{"compound": "CuMn5Se8", "space_group": "F-43m", "method": "r²SCAN", "free-carrier plasma frequency [eV]": 2.41, "RMS Fermi velocity [×10⁵ m/s]": 3.55, "interconnect figure of merit ρλ [×10⁻¹⁶ Ω m²]": 32.8, "current spin polarisation P [%]": 100}
{"compound": "ScHfCoRu", "space_group": "F-43m", "method": "r²SCAN", "free-carrier plasma frequency [eV]": 4.15, "RMS Fermi velocity [×10⁵ m/s]": 6.00, "interconnect figure of merit ρλ [×10⁻¹⁶ Ω m²]": 17.7}